Calculations on Y2ScFe9 (R-3m, no. 166) with r²SCAN yield an average volume per atom of 15 A^3/atom.